Simulation summary

[HSE06] cubic Zr4Au4AlGa3 in P-43m, cubic, uniaxial strain ε = +3% along [001]: calculated density = 9.306 g cm⁻³, average nearest-neighbour interatomic distance = 2.715 angstrom, minimum first-shell distance around Zr = 2.715 angstrom, longest Zr–X distance (X = first-shell neighbor) = 2.740 angstrom, mean transverse strain ε_trans = -1.010 %
[PET-OMAD-S (machine-learned potential)] MgAg2SnSe4 in I-42m, -0.75% biaxial strain in the (110) plane: average volume per atom = 26.5 Å³/atom